At the r2SCAN level, RuCu3Si3 in P21/m shows a net magnetic moment μ of 0.00 Bohr magnetons per atom.
At the r2SCAN level, As7TeO20 in C2 shows a net magnetic moment μ of 0.00 Bohr magnetons per atom.
At the r2SCAN level, MnSrN2 in P2_1 (remark: the magnetic order is undecided) shows a net magnetic moment μ of 0.00 Bohr magnetons per atom.
According to r2SCAN, DyFeO3 in Pnma (remark: 4f moments left out) has a net magnetic moment μ of 0.00 Bohr magnetons per atom.
According to r2SCAN, CoNbC in P4/mmm (remark: the magnetic order is undecided) has a net magnetic moment μ of 0.50 Bohr magnetons per atom.
According to r2SCAN, Be9BO9N in Cm has a net magnetic moment μ of 0.00 Bohr magnetons per atom.
According to r2SCAN+U, MoFeO4 in P-42_1m has a net magnetic moment μ of 0.00 Bohr magnetons per atom.
At the r2SCAN+rVV10 level, PdF4 in C2 shows a net magnetic moment μ of 0.00 Bohr magnetons per atom.
According to r2SCAN, Sn2PtMg in P-3m1 has a net magnetic moment μ of 0.00 Bohr magnetons per atom.
According to r2SCAN, WTa3 in Immm has a net magnetic moment μ of 0.00 Bohr magnetons per atom.
According to r2SCAN+rVV10, NbKSe2 in R3m has a net magnetic moment μ of 0.00 Bohr magnetons per atom.
According to r2SCAN, Ru4B in P-6m2 has a net magnetic moment μ of 0.00 Bohr magnetons per atom.
At the optB86b-vdW level, AlScZn2S5 in P3m1 shows a net magnetic moment μ of 0.00 Bohr magnetons per atom.
At the HSE06 level, MnBiSiO5 in C2/c shows a net magnetic moment μ of 0.00 Bohr magnetons per atom.
At the r2SCAN+U level, Tc4CdCu3O12 in Im-3 (remark: the magnetic order is undecided) shows a net magnetic moment μ of 0.00 Bohr magnetons per atom.
At the HSE06 level, Sc3NiO6 in R-3 (remark: the magnetic order is undecided) shows a net magnetic moment μ of 0.00 Bohr magnetons per atom.
At the PBEsol level, RhSc3B2 in Pbcm shows a net magnetic moment μ of 0.00 Bohr magnetons per atom.
At the r2SCAN+rVV10 level, Nb2SnO5 in P1 shows a net magnetic moment μ of 0.00 Bohr magnetons per atom.
At the r2SCAN level, Sc2Ba2Se5 in P-3m1 shows a net magnetic moment μ of 0.00 Bohr magnetons per atom.
At the r2SCAN+rVV10 level, Bi2S5 in P1 shows a net magnetic moment μ of 0.00 Bohr magnetons per atom.
According to r2SCAN, Pd3Mn2Mg in P2/m has a net magnetic moment μ of 0.00 Bohr magnetons per atom.
At the r2SCAN level, NbGe3 in P4_2/mnm shows a net magnetic moment μ of 0.00 Bohr magnetons per atom.
At the r2SCAN level, ScCoB4 in Cmmm shows a net magnetic moment μ of 0.00 Bohr magnetons per atom.
According to r2SCAN, Mo2Ba3As4 in Cmmm has a net magnetic moment μ of 0.00 Bohr magnetons per atom.